Simulation summary

HfO2(-111) (monoclinic, fluorinated, F coverage 18.3 nm⁻²), surface Hf atom (bonded to 3 O and 4 F, and to O of the adsorbate; 2.1 Å below the adsorbate-free surface's top heavy atom) beside intact adsorbed CoCp(CO)2, surface coverage 0.76 nm⁻²; r²SCAN on r²SCAN+rVV10 geometries (remark: the surface is metastable, as it has a lower form; a bond of the surface opens; less sure, as electrons probably drifted into a level that the hole pulls down); net Bader charge of the core-ionized hafnium atom, core-hole charge included 2.78 e